DFT results

Crystal & Case & Functional & Remark & Result \\
\hline
amorphous In-Ga-O with In:Ga = 1:5 & Ga atom (bonded to 5 O; 2.87 Å from the defect) at interstitial H (charge -1; as a hydroxyl; nearest metals Ga at 2.4 Å, In at 2.6 Å, Ga at 2.7 Å, Ga at 2.9 Å and Ga at 2.9 Å) & LAK on r2SCAN geometries & such values missed their lab check; a learned potential made the glass; metals trap two of the electrons, and in HSE06 such forms are almost never as stable as charge +1 & ⁷¹Ga quadrupolar coupling constant C_Q 13.6 MHz \\
amorphous Ga-Zn-O with Ga:Zn = 1:1 & Ga atom (bonded to 4 O; 3.69 Å from the defect) at interstitial H (charge -1; as H on metal; nearest metals Zn at 1.6 Å, Zn at 1.8 Å, Ga at 2.8 Å, Zn at 2.9 Å and Zn at 2.9 Å) & DFT (r2SCAN) & such values missed their lab check; a learned potential made the glass; usually not the lowest form at this charge & ⁷¹Ga quadrupolar coupling constant C_Q -8.3 MHz; electric field gradient asymmetry parameter 0.86 \\
amorphous Ga-Zn-O with Ga:Zn = 5:1 & Ga atom (bonded to 5 O; to 4 O without the defect; 3.23 Å from the defect) at interstitial H (charge -1; as a hydroxyl; nearest metals Ga at 2.4 Å, Ga at 2.6 Å, Ga at 2.7 Å, Zn at 3.0 Å and Ga at 3.2 Å) & DFT (r2SCAN) & such values missed their lab check; a learned potential made the glass; metals trap two of the electrons & ⁷¹Ga quadrupolar coupling constant C_Q -17.3 MHz; electric field gradient asymmetry parameter 0.89 \\
amorphous In-Ga oxide (In:Ga = 1:2) & Ga atom (bonded to 5 O; 3.38 Å from the defect) at interstitial H (charge -1; as a hydroxyl; nearest metals Ga at 2.4 Å, Ga at 2.4 Å, Ga at 2.5 Å, Ga at 2.7 Å and In at 2.9 Å) & DFT (r2SCAN) & such values missed their lab check; a learned potential made the glass; metals trap two of the electrons, and in HSE06 such forms are almost never as stable as charge +1; includes a lasting rearrangement of the glass & ⁷¹Ga quadrupolar coupling constant C_Q -19.2 MHz; electric field gradient asymmetry parameter 0.70 \\
a-InGaZnO (In:Ga:Zn = 1:4:1) & Ga atom (bonded to 4 O at 1.79 to 1.91 Å), defect-free quenched configuration #5 & DFT (r2SCAN) & such values missed their lab check; a learned potential made the glass & ⁷¹Ga quadrupolar coupling constant C_Q -19.1 MHz; electric field gradient asymmetry parameter 0.64 \\
Ga2O3 in the amorphous phase & Ga atom (bonded to 5 O; 3.80 Å from the defect) at interstitial H (charge -1; as H on metal; nearest metals Ga at 1.5 Å, Ga at 2.4 Å, Ga at 3.1 Å, Ga at 3.2 Å and Ga at 3.3 Å) & DFT (r2SCAN) & such values missed their lab check; a learned potential made the glass; usually not the lowest form at this charge & ⁷¹Ga quadrupolar coupling constant C_Q -14.8 MHz; electric field gradient asymmetry parameter 0.43 \\
amorphous Ga-Zn-O with Ga:Zn = 2:1 & Ga atom (bonded to 4 O; 3.86 Å from the defect) at an O vacancy (charge +2; the missing O was bonded to 2 Ga and 1 Zn; nearest metals Zn at 2.2 Å, Ga at 2.9 Å, Ga at 3.4 Å, Ga at 3.4 Å and Zn at 3.4 Å) & DFT (r2SCAN) & such values missed their lab check; a learned potential made the glass; includes a lasting rearrangement of the glass & ⁷¹Ga quadrupolar coupling constant C_Q -22.5 MHz; electric field gradient asymmetry parameter 0.15 \\